r2SCAN meta-GGA predicts that Ca3NiCu (space group P21/m) has a resistivity times mean free path along worst axis of 36.4 ×10⁻¹⁶ Ω m².